DFT results

[rMS-RPBEl] orthorhombic NbW (Cmmm, orthorhombic), (010) surface plane, thickness t = 4.5 Å: work function = 4.44 eV